Calculated properties

r2SCAN gives the (110) face of alpha-zinc sulfate (outermost layer O, subsurface O and O) a surface energy per unit area of 0.51 J/m2. HSE06 predicts that the (110) face of CuAlSeS in Cc (outermost layer Cu, subsurface Se, from the bulk band edges) has an IP of 5.89 eV. r2SCAN with HSE06 band edges gives Pr substituting for Sr in ordered Ba<sub>0.8</sub>Sr<sub>0.2</sub>O in I4/m (in the growth that favours it most) a midgap formation energy of -1.84 eV. r2SCAN gives the (01-15) surface of Ba3Ta2O8 in R-3m (ending in O over 2 O, from the bulk band edges) an electron affinity of 1.31 eV. r2SCAN with HSE06 band edges predicts that Nb on Si's site in Be2Si2As3P in C2 has a zero-phonon line (ZPL) for electron capture at q = +1 of 1.13 eV, a relaxation energy for electron capture in charge state +1 of 0.08 eV, an emission peak energy for radiative electron capture in charge state +1 of 1.04 eV and a free-to-bound emission linewidth at 300 K (electron capture in charge state +1) of 0.16 eV. HSE06 gives the (010) face of rossite CaV<sub>2</sub>O<sub>6</sub>·4H<sub>2</sub>O (outermost layer H, subsurface O (out of OH), H (out of OH), H and O, from the bulk band edges) an electron affinity of 2.93 eV. HSE06 gives the (011) face of Sr<sub>2</sub>ZnF<sub>6</sub> in Cmce (outermost layer ZnF<sub>2</sub> (out of Zn<sub>2</sub>F<sub>6</sub>), subsurface a half layer of Sr, 3 F, a half layer of Sr and Zn<sub>2</sub>F<sub>6</sub>, from the bulk band edges) an IP of 7.99 eV. DD-RSH-CAM predicts that Nb substituting for Zr in CaZrV<sub>2</sub>O<sub>8</sub> in I-4m2 has a trap level E<sub>t</sub> − E<sub>v</sub> (0/1+) of 3.77 eV and a trap depth E<sub>c</sub> − E<sub>t</sub> (0/1+) of 1.58 eV. r2SCAN gives the (0001) face of Ba<sub>6</sub>PdAg in P-31c (outermost layer a half layer of Ag, subsurface 3 Ba) a surface energy per unit area of 0.36 J/m2. r2SCAN predicts that the (110) face of GdY<sub>15</sub>O<sub>24</sub> in C2 (outermost layer YO<sub>2</sub>, subsurface O, from the bulk band edges) has an IP of 5.16 eV. HSE06 gives a random solid solution of (Gd<sub>x</sub>La<sub>1−x</sub>)<sub>2</sub>Sn<sub>2</sub>O<sub>7</sub> (x = 0.875) in Fd-3m a theoretical band-gap energy of 4.51 eV. r2SCAN predicts that the (111) surface of CaTiF6 in Fm-3m (ending in half a plane of Ca over 3 F, from the bulk band edges) has an IP of 10.59 eV. HSE06 predicts that the Si-Li pair (Si<sub>Hf</sub>–Li<sub>i</sub>) in m-hafnium oxide (remark: shallow levels aren't counted) has a highest thermodynamically stable charge state of 1 e and a most negative thermodynamically stable charge state of -1 e. HSE06 predicts that Ag migration by the interstitial mechanism in CdTe in F-43m (zinc-blende, charge +1) has a migration barrier in all three dimensions of 0.18 eV. r2SCAN with HSE06 band edges gives N on Sb's site in half-Heusler HfCoSb in F-43m (remark: further charges may be stable) a trap level E<sub>t</sub> − E<sub>v</sub> (1-/2+) of 0.30 eV, a trap depth E<sub>c</sub> − E<sub>t</sub> (1-/2+) of 1.17 eV, a trap level E<sub>t</sub> − E<sub>v</sub> (2-/1-) of 0.85 eV, a trap depth E<sub>c</sub> − E<sub>t</sub> (2-/1-) of 0.63 eV, a trap level E<sub>t</sub> − E<sub>v</sub> (3-/2-) of 0.99 eV and a trap depth E<sub>c</sub> − E<sub>t</sub> (3-/2-) of 0.49 eV. r2SCAN predicts that the (001) surface of LaPdAl4 in Cmcm (ending in half a plane of Al over Al and LaPdAl) has a surface energy per unit area of 1.38 J/m2.